{"formula": "4H-SiC (P63mc) with Bi on 0.781% of the Si sites (3.8×10²⁰ cm⁻³)", "case": "periodic array of neutral dopants, site beside 4 C (quasi-cubic), at the undoped r2SCAN lattice, site symmetry 3m, no spin-orbit coupling", "xc": "TASK on r²SCAN geometries", "remark": "not checked against measurements; another form is close in energy, and other methods may prefer it", "calculated ε̄_s(maj) − E_V of the in-gap Bi s level, majority spin [eV]": 2.62, "calculated bottom of the Bi s in-gap level in the majority-spin channel, referenced to the valence band maximum [eV]": 2.38, "calculated E_top of the majority-spin Bi s gap level − E_VBM [eV]": 2.74, "fractional occupation of the majority-spin Bi s level within the gap [%]": 91, "Bi-projected weight of the majority-spin Bi s level within the bandgap [%]": 31}